| formula | space group | case | theory | remark | result |
|---|---|---|---|---|---|
| GaN (gallium mononitride) | - | complex formed by Fe at the Ga position and In at the Ga position, spin magnetic moments of 5 and 4 μB in charge states 0 and -1, respectively, metastable in charge state -1 | DD-r2SCAN + one-dimensional multiphonon theory with HSE06 coupling | such values missed their lab check badly, and real capture can be far faster | direct multiphonon capture cross-section at 300 K (electron capture at charge 0) 3e-17 cm² |
| zincblende carborundum | - | Co at the Si position, spin magnetic moments of 3 and 4 μB in charge states 0 and -1, respectively, metastable in charge state 0 | HISS + one-dimensional multiphonon theory with HSE06 coupling | the spin is unsure; from an extrapolated curve; other routes probably dominate; such values missed their lab check badly, and real capture can be far faster | direct multiphonon capture cross-section at 300 K (hole capture at charge -1) 4.1e-17 cm² |
| monoclinic HfO2 | P21/c | C on O's site next to Si on Hf's site, on the O site with 4 Hf neighbours at a mean 2.20 Å, net spin 0 μB at charge +2 and 1 μB at charge +1, in a metastable form at charge +2 | HISS + one-dimensional multiphonon theory with HSE06 coupling | it has rearranged away from the named sites; one charge is never the lowest (negative U); other routes probably dominate; depends on where the coupling is taken; such values missed their lab check badly, and real capture can be far faster | direct multiphonon capture cross-section at 300 K (electron capture at charge +2) 1.1e-24 cm² |
| Si (elemental silicon) | - | complex formed by a substitutional Al impurity and a substitutional N impurity, total spin moment of 0 μB in the 0 charge state and 1 μB in the -1 charge state | HISS + one-dimensional multiphonon theory with HSE06 coupling | one vibration describes it poorly; such values missed their lab check badly, and real capture can be far faster | direct multiphonon capture cross-section at 300 K (electron capture at charge 0) 4.2e-17 cm² |